DFT-HSE06 gives the (010) ordered Ga1.5Al0.5O3 surface (P-1, No. 2) (2 O termination above GaAlO2, from the bulk band edges) a VBM depth below vacuum of 7.93 eV.